First-principles data

Mg2Sc3Ag [P4/mmm]; MACE-MPA-0 (machine-learned potential); cell volume per atom 22.2 Å³/atom
Li2SnS2Se [Cmc21]; LAK; cell volume per atom 23.9 Å³/atom